With GGA-PBEsol, we obtain for zinc-blende CdS (space group F-43m) a bulk modulus B of 62 GPa. As measured, CdS (greenockite, P63mc) has a bulk modulus of 60.7 GPa (single crystal, 298 K, adiabatic, constant electric field).